Simulation summary

| formula | system | theory | remark | result |
|---|---|---|---|---|
| bare Ge(100) slab with p(2×2) dimer buckling | surface Ge atom (bonded to 3 Ge, and to Ga of the adsorbate; 0.2 Å below the adsorbate-free surface's top heavy atom) beside intact adsorbed GaEt3, coverage 0.78 per nm² | PBEsol ΔSCF on r2SCAN+rVV10 geometries | its lab check passed, but had no case like this; a 3p hole stands in for the 3d one; at best metastable, as a reacted form is lower | E_B(Ge 3d5/2) (adsorbate-free surface E_vac = 0, calibrated to one experimental line) 33.49 eV; XPS chemical shift of Ge 3d5/2 from the substrate component -0.33 eV |
| Si₀.₅Ge₀.₅(100)-p(2×2) (clean, asymmetric-dimer model) | surface Ge atom (bonded to 2 Ge, and to O of the adsorbate; 0.1 Å above the adsorbate-free surface's top heavy atom) beside reacted H2O2 (split into OH (on Ge and Si) and OH (on Si)), coverage 0.82 per nm² | HSE06 ΔSCF on r2SCAN+rVV10 geometries | one random arrangement of the alloy; a 3p hole stands in for the 3d one; other products may be lower | E_B(Ge 3d5/2) (adsorbate-free surface E_vac = 0, calibrated to one experimental line) 34.62 eV; XPS chemical shift of Ge 3d5/2 from the substrate component 0.68 eV |
| β-Si₃N₄ (0001) surface without adsorbates | Ge atom (bonded to 4 H) of intact adsorbed GeH4, coverage 0.67 per nm² | PBEsol ΔSCF on r2SCAN+rVV10 geometries | its lab check passed, but had no case like this; the surface is metastable, as it has a lower form; a 3p hole stands in for the 3d one; at best metastable, as a reacted form is lower | E_B(Ge 3d5/2) (adsorbate-free surface E_vac = 0, calibrated to one experimental line) 36.45 eV |